First-principles data

tetragonal CaPdF₄ (I4/mcm) / DFT (r2SCAN) / net magnetization: 0.33 μB/atom
orthorhombic YCu₄Al (Cmmm) / RPA on RPBE's orbitals, for r²SCAN's lowest face / surface energy γ (RPA): 1.64 J/m^2
tetragonal Y₅SiTe₄(001) surface (I4/m) / DFT (r2SCAN) / r2SCAN energy change on adsorption of NH₃ without dissociation: -1.04 eV
hcp Tc (P63/mmc), (0001) surface / DFT (r2SCAN) / work function φ: 4.67 eV; vs expt.: Tc (P63/mmc): work function 4.88 eV (polycrystal)
triclinic Cr₈O₂₁ (P1̄) / DFT (r2SCAN) / shear modulus: 17 GPa / modulus of elasticity: 44 GPa
B2 PdAl(211) surface / DFT (r2SCAN) / surface energy γ: 1.54 J/m^2
K2GeSe3 (P-1), (101) surface / r²SCAN+rVV10 / ionization energy: 4.91 eV
orthorhombic Y₃Ag₃Ga₈ (Immm) / DFT (r2SCAN) / volume per atom: 18.8 Å^3/atom
Y12Ag5In (Immm), (110) surface / DFT (r2SCAN) / surface energy γ: 1.12 J/m^2
orthorhombic LiSrSb (Pnma), gap: HSE06, wavelength: 589, thickness: 500 / an independent-particle absorption spectrum (r²SCAN, shifted to HSE06's gap) / calculated energy of the absorption threshold above the fundamental gap: 0.58 eV / optical constant n at 589 nm: 3.62 / birefringence at 589 nm: 0.048
orthorhombic Pd₃B(021) surface (Pnma) / RPBE / surface energy γ: 1.18 J/m^2
tetragonal Pd₁₄AgSb (I4/mmm), H interstitial defect (Hᵢ) / DFT (r2SCAN) / E_bind (single H interstitial): 0.17 eV / V(host + one H atom) − V(host): 3.9 Å³ / change in total cell magnetisation on addition of one hydrogen atom: 0.00 μ_B